Computed values

Compound  Space group  Case  Method  Calculated widest gap in the density of states around E_F [eV]  Calculated energy gap between occupied and unoccupied states [eV]  observed
Ag2CdGeS4  Pmn21  Bi substituting for Ge, 1 in 4  DFT-PBEsol  0.663  0.000  undoped Ag2CdGeS4 (orthorhombic): band gap = 2.32 eV
orthorhombic Rb2Cu2HfTe4  C222  antimony on the tellurium site (Sb_Te), 1 in 16  DFT-PBEsol  0.847  0.000  -